Computed values

| Crystal | Space group | Case | Theory | Result |
|---|---|---|---|---|
| F6FeNi | R-3, rhombohedral | at 2 gigapascals | DFT (PBEsol) | density of states within about 0.2 eV of the Fermi level 0.251 states/eV per atom; spin polarisation near the Fermi level 67.67 %; largest spin moment on one atom 3.490 μB |
| PbRh2S6 | P-31m | - | HSE06 hybrid DFT | computed band gap 0.00 eV |